DFT results

compound & symmetry & case & theory & remark & result & measured \\
\hline
Ag1 In1 S4 Sn2 & C2/m & - & r2SCAN+rVV10 & without LO-TO splitting & top optical phonon 289 cm-1 & - \\
ordered In0.5Al0.5Te & I4/mcm & - & hybrid DFT (HSE06) & - & computed least direct gap 0.23 eV & - \\
Cu2 Ga1 Sr1 & R-3m & wavelength: 497, thickness: 10 & r2SCAN, from the optical spectrum & - & plasma energy of the free electrons 5.87 eV & - \\
Mo1 O12 Rb6 W2 & Fddd & - & r2SCAN, of the electrons alone, at long wavelengths & - & refractive index 1.560; birefringence 0.017 & - \\
Nb1 Pt2 & Immm & - & r2SCAN, for the best-conducting or the mean polarisation & - & energy of the lowest plasmon for the best-conducting or the mean polarisation 12.64 eV & - \\
C11b niobium disilicide & I4/mmm & - & DFT (r2SCAN) & - & energy of formation -0.42 eV/atom & NbSi2 (P6222): formation enthalpy = -32.1 kcal/mol, or -0.464 eV/atom (298 K) \\
F3 Ge1 Rb1 & P2_1/m & - & hybrid DFT (HSE06) & - & computed least direct gap 4.63 eV & - \\
Ca2CrSbO6 & P21/c & - & r2SCAN+U, averaged at 300 K & - & mean hole mass 2.60 mₑ & - \\
Ca1 N3 Ti2 & P-3m1 & - & anisotropic Eliashberg theory in PBEsol & - & superconducting temperature by anisotropic Eliashberg theory 7.5 K & - \\
Br4 Se1 W1 & Cc & - & DFT (r2SCAN) & - & energy of formation -0.55 eV/atom & - \\
Tc6RuRh & P3m1 & - & DFT (r2SCAN) & - & net moment 0.00 μB/atom & - \\
ScPdSn & P-62c & - & a learned potential, quasi-harmonic to first order, on a structure that the potential relaxed and DFT didn't & - & mean linear thermal expansion at 300 K by a learned potential 11.3 10⁻⁶/K; mean linear thermal expansion from 300 to 1000 K by a learned potential 11.7 10⁻⁶/K; mean Grüneisen parameter at 300 K by a learned potential 1.87; thermal pressure coefficient at 300 K by a learned potential 3.88 MPa/K; thermal expansion along a at 300 K by a learned potential 13.7 10⁻⁶/K; thermal expansion along b at 300 K by a learned potential 13.7 10⁻⁶/K & - \\
Ag3 Na1 S2 & Fd-3m & - & DFT (r2SCAN) & - & energy of formation -0.46 eV/atom & - \\
Cu2 P2 Th1 & P-3m1 & - & DFT (r2SCAN) & - & complexity factor with 10²¹ electrons per cm³ at 600 K 3.2; complexity factor with 10²¹ holes per cm³ at 600 K 4.8 & - \\
lithium hexafluorophosphate (LiPF6) & R-3 & - & r2SCAN+rVV10 & - & density 3.09 g/cm³; energy above competing phases -80 meV/atom; cohesive energy 4.31 eV/atom & density = 2.84 g/cm³ \\
CuBe2GaS4 & I-42m & - & hybrid DFT (HSE06) & - & computed least direct gap 3.57 eV & - \\
F1 O1 Rh1 & F-43m & - & DFT (r2SCAN) & - & volume 14.3 Å³/atom & - \\
RbGeCl3 & P21/m & - & DFT (r2SCAN) & - & energy of formation -1.51 eV/atom & - \\
BaHfTe3 & Pnma & temperature: 300 & Boltzmann equation in PET-MAD, on a structure that the potential relaxed and DFT didn't & - & share of the lattice thermal conductivity that is tunnelling between modes at 300 K by the Boltzmann equation in a learned potential 22 %; share of the heat-carrying phonons' scattering that is by four-phonon collisions at 300 K by the Boltzmann equation in a learned potential 11 %; free path beyond which half of the heat is carried at 300 K by the Boltzmann equation in a learned potential 5.5 nm & - \\
SrGaH5 & P4/nmm & - & r2SCAN+rVV10 & - & energy of formation -0.20 eV/atom & - \\
I1 Na1 Sn1 Te1 & P4/nmm & - & r2SCAN+rVV10 with independent particles and G0W0's gap, where absorption reaches 1 per μm & - & photon energy at which absorption reaches 1 per μm 0.83 eV & - \\
In1 Li1 Na2 P2 & Ibam & - & r2SCAN+rVV10 with independent particles and r2SCAN+rVV10's gap & - & electronic permittivity by independent particles 7.90; spread of the onset of absorption between polarisations 0.31 eV & - \\
MgIn2S4 & Fd-3m & - & DFT (r2SCAN) & - & electronic permittivity 5.61 & - \\
BiNbO4 & C2/c & - & r2SCAN+rVV10 & - & energy above competing phases 10 meV/atom & - \\